First-principles data

HSE06 gives In2Ga2AsSb3 (P-4m2) a lowest optical phonon at the zone centre (negative if imaginary) of 45.78 cm⁻¹.
LDA predicts that BiGaO3 (Pmc21) has a hole mass (harmonic mean over directions) of 1.078 m_e.
GGA-PBEsol gives TiPd2Zn (I4/mmm) (remark: doubtful: it relaxed to a cell whose proportions differ from the given one's by over 8%) a density of states within about 0.4 eV of the Fermi level of 0.712 states/eV per atom.
GGA-PBEsol predicts that BaLaNi2P2 (P-3m1) (using the BaLaNi2As2 cell parameters) has a calculated band gap of 0.00 eV.
r2SCAN+D3(BJ) gives NbS2 (R-3m) a density of states within about 0.4 eV of the Fermi level of 0.512 states/eV per atom.
ωB97X gives Ba2Y2O5 (C2/m) (uniaxially strained by -4.5% along [100], zero transverse strain) a calculated band gap of 9.12 eV.
GGA-PBEsol predicts that CaZnGa4O8 (F-43m) has a transverse speed of sound in a polycrystal of 3.103 km/s and an elastic Debye temperature of 466.0 K.
GGA-PBEsol gives Al2Si2SO5 (Cm) a volume of 11.8 Å³/atom.
HISS gives PtSbTe (Pmn21) a density of states within about 0.2 eV of the Fermi level of 0.420 states/eV per atom.
GGA-PBEsol gives TaWMoP3 (R3) an elastic constant C33 of 487.2 GPa, an elastic constant C44 of 199.5 GPa, a Poisson's ratio (Hill average) of 0.252, a longitudinal speed of sound in a polycrystal of 6.339 km/s, a transverse speed of sound in a polycrystal of 3.649 km/s and an elastic Debye temperature of 493.6 K.
r²SCAN gives Sn2TaNbO7 (Cm) (+3% uniaxial strain along [001], other dimensions held) a lowest optical phonon at the zone centre (negative if imaginary) of 58.33 cm⁻¹, a mean electronic relative permittivity of 5.455 and a long-wavelength refractive index (mean over directions) of 2.336.
r2SCAN-L gives LuNbAl4 (F-43m) a volume of 17.1 Å³/atom.
PET-OMat-S (machine-learned potential) gives CuSnO2 (P63/mmc) a volume of 13.4 Å³/atom.
WC predicts that HfTiNbZn (P4mm) has a density of states within about 0.2 eV of the Fermi level of 1.131 states/eV per atom and a mean Fermi velocity of 3.205 10⁵ m/s.
r2SCAN+D4+SOC gives MgSiPBi (I212121) (remark: doubtful: the gap is so narrow that the bands may be inverted) a hole mass (harmonic mean over directions) of 0.144 m_e.
PET-MAD-S 1.6 (machine-learned potential) gives ordered Ta0.5Nb0.5Pt (C2/m) (under biaxial strain of +2.4% in the (001) plane) a lowest optical phonon at the zone centre (negative if imaginary) of 67.54 cm⁻¹.
r²SCAN predicts that Ga4AlBSb6 (P3m1) has a formation energy of -0.06 eV/atom.
r2SCAN+SOC predicts that HfNb3PtIn (P1) (remark: doubtful: it includes the strain energy of another functional's geometry) has a formation energy of -0.30 eV/atom.
GGA-PBEsol predicts that Mg6Ag2Pd (P-3m1) (using the Mg6Rh2Pd cell parameters) has a resistivity from phonons at 300 K (in the basal plane) of 3.790 μΩ cm, a resistivity from phonons at 300 K (along c) of 4.821 μΩ cm, an electron-phonon coupling constant λ of 0.186 and an electrons' mean free path at 300 K of 26.16 nm.
HSE06 predicts that ordered AlAs0.25Sb0.75 (I-42m) has a volume of 27.6 Å³/atom.
GGA-PBEsol predicts that La2Rh4CuNiB2 (I4/mmm) has a density of states within about 0.2 eV of the Fermi level of 0.474 states/eV per atom, an elastic constant C11 of 266.2 GPa, an elastic constant C12 of 152.0 GPa, an elastic constant C13 of 101.2 GPa, an elastic constant C33 of 264.7 GPa and an elastic constant C44 of -2.01 GPa.
HSE06 gives BeCd2Zn5Se8 (R3m) a formation energy of -0.81 eV/atom.
r²SCAN gives K3Sc3Se2STe3 (Cm) (+1.6% uniaxial strain along [100]) (remark: without LO-TO splitting) a highest zone-center phonon of 270 cm-1.
SOGGA predicts that CdZn4S2Te3 (Cm) has a formation energy of -0.47 eV/atom.
r2SCAN+rVV10 predicts that BAl3N3P (Amm2) has a volume of 11.1 Å³/atom.
LDA gives Zr5CN4 (P-6m2) (using the Nb5CN4 cell parameters) a density of states within about 0.2 eV of the Fermi level of 0.566 states/eV per atom.
DD-r2SCANH+SOC predicts that Cs2SnBrI3 (Immm) has a calculated band gap of 1.52 eV.
PET-MAD-S 1.6 (machine-learned potential) gives VMoP2 (Pmm2) (1/1 superlattice) a shear modulus (Hill average) of 130.4 GPa, a Young's modulus (Hill average) of 315.9 GPa, a Poisson's ratio (Hill average) of 0.211, a longitudinal speed of sound in a polycrystal of 7.532 km/s, a transverse speed of sound in a polycrystal of 4.560 km/s and an elastic Debye temperature of 625.2 K.
optPBE-vdW gives Sc2MnAuC (P4/mmm) (remark: not the ground state) a formation energy of -0.60 eV/atom.
GGA-PBEsol gives ordered Cd0.5Zn0.5O (I-42d) a lowest optical phonon at the zone centre (negative if imaginary) of 85.82 cm⁻¹.
DD-r2SCANH predicts that MgCd2SbClI2 (Pm) has a calculated band gap of 2.08 eV.
MACE-MPA-0 (machine-learned potential) predicts that CdZn4O5 (R3m) (+2% biaxial strain in the (0001) plane) has a volume of 13.6 Å³/atom.